At the GGA-PBEsol level, Al2Cu2AgRh3 [Pmmm, orthorhombic] shows a bulk modulus of 192 GPa.
At the GGA-PBEsol level, ordered In0.5Al0.5S [R-3m, rhombohedral] shows a bulk modulus of 63 GPa.
At the GGA-PBEsol level, CaCu6Si2 [P4/mmm] shows a bulk modulus of 121 GPa.
According to GGA-PBEsol, Zn3SeTe2 [I-4m2, tetragonal] has a bulk modulus of 55 GPa.